formula & space group & system & method & static dielectric constant ε$_0$ & lab value \\
\hline
ordered SrS$_{0.25}$Se$_{0.75}$ & P4/mmm, No. 123 & - & r2SCAN+D3(BJ) & 10.4 & - \\
CdInGaTe$_2$S$_2$ & P1, No. 1 & - & r²SCAN & 10.6 & - \\
tantalum pentoxide & C2/m, No. 12 & -2% biaxial strain in the (100) plane & GGA-PBEsol & 21.4 & unstrained Ta2O5 (phase not stated): static permittivity = 26 \\
SrCaNCl & P$\bar{6}$m2, No. 187 & - & r2SCAN+D4 & 12.9 & - \\